First-principles data

Within PET-OMAD-S (machine-learned potential), W₂B [I4/mcm] (+3.6% shear strain between [001] and [100]) is found to have a strain energy per atom of 7.938 meV per atom and a shear stress τ of 5.860 GPa.
Within MEAM (force field), rock-salt NbC [Fm3̄m] (-0.8% biaxial strain in the (110) plane) is found to have a strain energy per atom of 2.932 meV per atom and a ⟨σ_∥⟩ (tension positive) of -4.995 GPa.
Au₂Mg₂Ca₃P₄ [P3̄m1] (+2.4% shear strain between [0001] and [1-100]) was studied in PBEsol, where its strain energy per atom equals 1.405 meV per atom and its shear stress τ equals 0.906 GPa.
BaSrTi2O6 [P4/mmm] (+0.8% biaxial strain in the (001) plane) was studied in r²SCAN, where its strain energy per atom equals 1.597 meV per atom and its ⟨σ_∥⟩ (tension positive) equals 2.849 GPa.
Within CHGNet 0.3.0+D3(BJ) (machine-learned potential), InGaSSe [R3m] (+1.6% biaxial strain in the (0001) plane, other dimensions held) is found to have a strain energy per atom of 2.610 meV per atom and a ⟨σ_∥⟩ (tension positive) of 1.073 GPa.
Within PBEsol, Pb4GeS2Se3 [R-3m] (-1% biaxial strain in the (11-20) plane) is found to have a strain energy per atom of 1.850 meV per atom and a ⟨σ_∥⟩ (tension positive) of -1.162 GPa.
ordered Na₀.₈Li₀.₂I [R3̄m] (+2% biaxial strain in the (11-20) plane, other dimensions held) was studied in SevenNet-l3i5 (machine-learned potential), where its strain energy per atom equals 2.903 meV per atom and its ⟨σ_∥⟩ (tension positive) equals 0.665 GPa.
Within CHGNet 0.3.0 (machine-learned potential), K4InBrCl4 [Cm] (+2.4% biaxial strain in the (001) plane) is found to have a strain energy per atom of 2.650 meV per atom and a ⟨σ_∥⟩ (tension positive) of 0.503 GPa.